DFT results

Mg4NiAu2 (R-3m), (10-10) surface, 5.2 Å film by r2SCAN meta-GGA -> workfunction 3.75 eV
LaIrZn, (11-20)-oriented film, ≈11 Å thick, Ir → Pt substitution at the outermost Ir sites by HSE06 hybrid DFT (remark: doubtful: this k-mesh is coarse for a metal) -> workfunction 3.32 eV
Pb2SnS2Te (P-3m1), (11-20) surface, 6.4 Å film by LAK -> workfunction 3.96 eV
Ti3Ru2Pt (101) (P4/mmm), 11.7 Å thick by r2SCAN meta-GGA -> workfunction 3.66 eV